Computed values

CuMgGaSe3 in Cm by r2SCAN+rVV10 → net magnetization 0.00 Bohr magnetons per atom
Sr4CaAl9 in R-3m by DFT (r2SCAN) → net magnetization 0.00 Bohr magnetons per atom
orthorhombic Co5CrTi6 in Cmmm by DFT (r2SCAN) → net magnetization 0.25 Bohr magnetons per atom
monoclinic MgAs2 in P21/c by r2SCAN+rVV10 → net magnetization 0.00 Bohr magnetons per atom
orthorhombic GaCoFe14 in Cmmm by DFT (r2SCAN) → net magnetization 2.40 Bohr magnetons per atom
LaTiO2N in I212121 by HSE06+D3 → net magnetization 0.00 Bohr magnetons per atom
triclinic Zr3Sc4O12 in P-1 by DFT (r2SCAN) → net magnetization 0.00 Bohr magnetons per atom
hexagonal Re2N in P63/mmc by rev-vdW-DF2 → net magnetization 0.00 Bohr magnetons per atom
1T-RhTe2 in P-3m1 by vdW-DF3-opt2 → net magnetization 0.00 Bohr magnetons per atom
orthorhombic AuPd5 in Cmmm by r2SCAN+rVV10 (remark: the magnetic order is undecided) → net magnetization 0.20 Bohr magnetons per atom
Li2MgO2 in P-3m1 by DFT (r2SCAN) → net magnetization 0.00 Bohr magnetons per atom
monoclinic Au5Pd2Ba5 in C2/m by DFT (r2SCAN) → net magnetization 0.00 Bohr magnetons per atom
Sc2AlB2 in P-6m2 by DFT (r2SCAN) → net magnetization 0.00 Bohr magnetons per atom
hexagonal InRhEr in P-62m by DFT (r2SCAN) (remark: 4f moments left out) → net magnetization 0.00 Bohr magnetons per atom
monoclinic Al2SrO4 in P21 by r2SCAN+rVV10 → net magnetization 0.00 Bohr magnetons per atom
monoclinic ZnCa2AsN in P21/m by HSE06+D3 → net magnetization 0.00 Bohr magnetons per atom
hexagonal MoMnN2 in P63/mmc by DFT (r2SCAN) → net magnetization 0.00 Bohr magnetons per atom
trigonal AlBiTeO6 in P312 by DFT (r2SCAN) → net magnetization 0.00 Bohr magnetons per atom
LaNbSi in P4/nmm by r2SCAN+rVV10 → net magnetization 0.00 Bohr magnetons per atom
Cu3PTe4 in Pmn21 by r2SCAN+rVV10 → net magnetization 0.00 Bohr magnetons per atom
orthorhombic FeBa2TlO5 in Cmc21 by r2SCAN+U → net magnetization 0.00 Bohr magnetons per atom
triclinic Gd5Te7 in P-1 by DFT (r2SCAN) (remark: the magnetic order is undecided) → net magnetization 0.00 Bohr magnetons per atom
tetragonal GdCaSb in I4/mmm by DFT (r2SCAN) → net magnetization 2.70 Bohr magnetons per atom
defect chalcopyrite Ga2HgTe4 in I-4 by r2SCANh → net magnetization 0.00 Bohr magnetons per atom
orthorhombic Ta2AlO6 in Cmmm by DFT (r2SCAN) → net magnetization 0.00 Bohr magnetons per atom
rhombohedral ErKTe2 in R-3m by r2SCAN+rVV10 (remark: 4f moments left out) → net magnetization 0.00 Bohr magnetons per atom
orthorhombic Fe2Mn3SiC in Cmcm by DFT (r2SCAN) → net magnetization 0.00 Bohr magnetons per atom
hexagonal Mo9Se11 in P63/m by DFT (r2SCAN) → net magnetization 0.00 Bohr magnetons per atom
monoclinic InRh2Ge in P21/c by r2SCAN+rVV10 → net magnetization 0.00 Bohr magnetons per atom
monoclinic Ta2Zn3O8 in C2/c by DFT (PBEsol) → net magnetization 0.00 Bohr magnetons per atom
BaSbTe3 in P212121 by DFT (r2SCAN) → net magnetization 0.00 Bohr magnetons per atom
monoclinic GaHf2Si in P21/m by DFT (r2SCAN) → net magnetization 0.00 Bohr magnetons per atom